First-principles data

compound; symmetry; system; method; result
ScAgNiSn; F-43m; -; PET-OMat-S (machine-learned potential); E_form -0.37 eV/atom
BaGa2O4; P6322; on the lattice of BaAl2O4; r2SCANh+SOC; calculated minimum direct band gap 4.574 eV